First-principles data

We ran r2SCAN+SOC on the MgYAlGe2(11-20) surface (space group P3m1, no. 156) (8.5 Å film) (remark: doubtful: it includes the strain energy of another functional's geometry) and found that its surface energy is 1.08 J/m2.
We ran HSE06 on Rh5Ni4 (space group I4/mmm, no. 139) and found that its net moment is 1.06 μB/atom.
We ran r2SCAN on Sc5Bi4Te (space group I4/mmm) and found that its volume is 26.9 Å³/atom.
When Cl substituting for B in Pt2B (space group P63/mmc) (1 in 8) is calculated with PBEsol, the density of states within about 0.4 eV of the Fermi level is 0.440 states/eV per atom.
When a tantalum-on-tungsten substitution (Ta_W) in WCo5 (space group P-62m, no. 189) (1 in 6) is calculated with PBEsol+DMFT, the largest lasting moment of a d shell in the paramagnet is 0.362 μB and the largest instantaneous moment of a d shell is 1.502 μB.
When the (100) surface of CeAu4Zn2 (space group I4/mmm) (10.4 Å film) is calculated with PBEsol, the surface energy is 1.42 J/m2.
When Na3Sr3As2Sb (space group P-62m, no. 189) is calculated with r2SCAN, the mean electron mass is 0.19 m_e.
When a neutral selenium vacancy (V_Se) (site 1 of 6) in Ge8SSe6Te (space group P1, no. 1) (32-atom cell) is calculated with optB88-vdW, the calculated gap between filled and empty levels is 0.000 eV.
We ran WC on the AuCuIn4(101) surface (space group P4/mmm, no. 123) (14.8 Å film) (remark: doubtful: it includes the strain energy of another functional's geometry) and found that its surface energy is 0.80 J/m2.
When ScTiPd3Au4 (space group Cm, no. 8) is calculated with HSE12, the density of states within about 0.4 eV of the Fermi level is 0.343 states/eV per atom and the energy of mixing from Sc2Pd3Au4 and Ti2Pd3Au4 in the C2/m structure is 5.382 meV/atom.
We ran HSE06 on a neutral zirconium vacancy (V_Zr) in CuMnZrS4 (space group Imma, no. 74) (28-atom cell, from the pure elements) (remark: doubtful: it includes the strain energy of another functional's geometry) and found that its defect formation energy is 8.55 eV.
We ran r2SCAN on In2Al2BAs3P2 (space group Cm, no. 8) and found that its energy of formation is -0.31 eV/atom.
When a neutral sulfur vacancy (V_S) (site 2 of 3) in CsGaS3 (space group P21/c, no. 14) (40-atom cell) is calculated with HSE06, the mean outward shift of the defect site's first shell of neighbours is -0.551 Å and the largest shift of a host atom is 1.137 Å.
We ran optB88-vdW on an indium-on-magnesium substitution (In_Mg) in Sr4Mg3 (space group Cmmm, no. 65) (1 in 12) (remark: doubtful: it includes the strain energy of another functional's geometry) and found that its substitution energy is -0.72 eV.
We ran r2SCAN on a neutral sulfur antisite on the platinum site (S_Pt) (site 3 of 5) in Pt5S5Se3Te2 (space group P3m1, no. 156) (45-atom cell, from the pure elements) (remark: doubtful: it includes the strain energy of another functional's geometry) and found that its defect formation energy is 2.63 eV.
We ran BEEF-vdW on VMn2Al5 (space group I4/mmm, no. 139) (remark: doubtful: it includes the strain energy of another functional's geometry) and found that its energy of formation is -0.28 eV/atom.